Within HSE (33% exact exchange) defect energies in mass action, SnO with Na impurities at 10^19.63 cm⁻³, grown at 200 °C under conditions corresponding to 1 on a scale from anion-poor (0) to anion-rich (1) is found to have a log10 of the holes per cm³ of 19.51 and a log10 of the compensating charge per cm³ of 13.01.
ScInSn [I41/amd] was studied in PBE, where its density equals 6.57 g/cm³, its energy above competing phases equals 6 meV/atom, its cohesive energy equals 3.63 eV/atom and its states at Fermi level equals 0.48 per eV per atom.